Simulation summary

According to r2SCAN+rVV10 shifted to the HSE06 gap, Na3EuBr6 (R3) has an ordinary refractive index at 589 nm of 1.67 and a n (E ∥ c, λ = 589 nm) of 1.40. At the r2SCAN+rVV10 level, CaSc2Po4 (P2/m) shows a convex hull distance ΔE_hull of 26 meV atom⁻¹, a crystal binding energy relative to isolated atoms of 4.15 eV/atom, a density of 6.86 g/cc and a formation energy with SOC of -1.125 eV/atom. At the r2SCAN meta-GGA level, MgPd3Sn3 (R-3) shows a Fermi-level DOS including spin-orbit effects of 0.26 per eV per atom. At the r2SCAN+rVV10 level, tungstenite (WS2) (P63/mmc) shows a shear elastic modulus of 34.9 GPa, a Young's modulus E of 87.1 GPa, a lateral contraction ratio ν of 0.25, a density of 7.48 g/cc, a bulk modulus B of 35.0 GPa and a universal elastic anisotropy index of 12. When WS2 (P63/mmc) is measured, the density is 7.55 g/cm³ (hexagonal, x-ray) and the bulk modulus is 61 GPa. When WS2 (P63/mmc) is measured, the Young's modulus is 302.4 GPa (monolayer).